First-principles data

| compound | case | theory | remark | result |
|---|---|---|---|---|
| formation of the neutral complex [Cu(C3H2O4)(H2O)3] from [Cu(H2O)6]²⁺ and C3H2O4²⁻ with release of 3 H2O in aqueous solution | ligand, in any protonation state: malonate | ωB97M-V/C-PCM//B3LYP-D4 with no outer waters | the same calculation in ωB97M-V/SMD missed its lab check | log10 of the stability constant at 25 °C 25.6 |
| the aqueous equilibrium [Au(H2O)2]⁺ + S2O3²⁻ ⇌ [Au(S2O3)(H2O)]⁻ + H2O | ligand, in any protonation state: thiosulfate | ωB97M-V/SMD//B3LYP-D4 with 12 explicit outer waters plus a DLPNO-CCSD(T) correction found without them | the same calculation in ωB97M-V/SMD missed its lab check; the method's mean absolute error on like measurements is 2.3 log units | log10 of the stability constant at 25 °C 22.1 |
| [Zn(H2O)6]²⁺ + C6H5O⁻ = [Zn(C6H5O)(H2O)5]⁺ + H2O (aqueous) | ligand, in any protonation state: phenolate | ωB97M-V/SMD//B3LYP-D4 with 12 explicit outer waters | this method missed its lab check; the method's mean absolute error on like measurements is 1.8 log units | log10 of the stability constant at 25 °C 3.5; standard free energy of reaction (ΔG°_r, 25 °C) -20.2 kJ/mol |
| binding of C6H4O2²⁻ to [Cr(H2O)6]³⁺ in water to give [Cr(C6H4O2)(H2O)4]⁺ and 2 H2O | ligand, in any protonation state: catecholate | ωB97M-V/SMD//B3LYP-D4 with 12 explicit outer waters | this method missed its lab check; the method's mean absolute error on like measurements is 1.8 log units | log10 of the stability constant at 25 °C 22.7; standard free energy of reaction (ΔG°_r, 25 °C) -129.7 kJ/mol |
| the aqueous equilibrium [Cu(H2O)4]⁺ + C2H8N2 ⇌ [Cu(C2H8N2)(H2O)]⁺ + 3 H2O | ligand, in any protonation state: ethylenediamine | ωB97M-V/SMD//B3LYP-D4 with 12 explicit outer waters plus a DLPNO-CCSD(T) correction found without them | the same calculation in ωB97M-V/SMD missed its lab check; the method's mean absolute error on like measurements is 2.3 log units; a structure keeps a stray imaginary mode | log10 of the stability constant at 25 °C 10.3 |
| the aqueous equilibrium [Ba(H2O)9]²⁺ + Cl⁻ ⇌ [BaCl(H2O)7]⁺ + 2 H2O | - | ωB97M-V/SMD//B3LYP-D4 with 12 explicit outer waters | this method missed its lab check; the method's mean absolute error on like measurements is 1.8 log units; a structure keeps a stray imaginary mode | log10 of the stability constant at 25 °C -1.9; standard free energy of reaction (ΔG°_r, 25 °C) 10.6 kJ/mol |
| reaction [BiCl2(H2O)6]⁺ + Cl⁻ ⇌ [BiCl3(H2O)3] + 3 H2O in aqueous solution | - | DLPNO-CCSD(T)/CBS//B3LYP-D4 plus ωB97M-V/SMD solvation with no outer waters | the same calculation in ωB97M-V/SMD missed its lab check; the method's mean absolute error on like measurements is 9.5 log units | log10 of the stability constant at 25 °C 13.6 |
| aqueous equilibrium [FeCl4]⁻ + Cl⁻ + H2O ⇌ [FeCl5(H2O)]²⁻ | - | LC-ωPBE-D3(BJ)/SMD//B3LYP-D4 with no outer waters | the same calculation in ωB97M-V/SMD missed its lab check; the method's mean absolute error on like measurements is 8.8 log units | log10 of the stability constant at 25 °C -8.1 |
| [Ru(C2H3O2)(H2O)5]²⁺ + C2H3O2⁻ = [Ru(C2H3O2)2(H2O)4]⁺ + H2O (aqueous) | ligand, in any protonation state: acetate | r2SCAN-D4/SMD//B3LYP-D4 with 12 explicit outer waters | the same calculation in ωB97M-V/SMD missed its lab check; the method's mean absolute error on like measurements is 1.9 log units; a structure keeps a stray imaginary mode | log10 of the stability constant at 25 °C 4.8 |
| solution-phase equilibrium C4H2O4²⁻ + [Zn(H2O)6]²⁺ ⇌ [Zn(C4H2O4)(H2O)5]⁰ + H2O (solvent: water) | ligand, in any protonation state: maleate | ωB97M-V/SMD//B3LYP-D4 with no outer waters | this method missed its lab check; the method's mean absolute error on like measurements is 8.1 log units | log10 of the stability constant at 25 °C 10.5; standard free energy of reaction (ΔG°_r, 25 °C) -59.9 kJ/mol |
| formation of [Co(CH2N5)(H2O)5]²⁺ from [Co(H2O)6]³⁺ and CH2N5⁻ in aqueous solution with release of H2O | ligand, in any protonation state: 5-aminotetrazolate | ωB97M-V/C-PCM//B3LYP-D4 with no outer waters | the same calculation in ωB97M-V/SMD missed its lab check; a ligand is largely a radical, so the oxidation state is only formal | log10 of the stability constant at 25 °C 38.7 |
| formation of the neutral complex [Pd(C3H2O4)(H2O)2] from [Pd(H2O)4]²⁺ and C3H2O4²⁻ with release of 2 H2O in aqueous solution | ligand, in any protonation state: malonate | r2SCAN-D4/SMD//B3LYP-D4 with 12 explicit outer waters | the same calculation in ωB97M-V/SMD missed its lab check; the method's mean absolute error on like measurements is 1.9 log units; a structure keeps a stray imaginary mode | log10 of the stability constant at 25 °C 10.6 |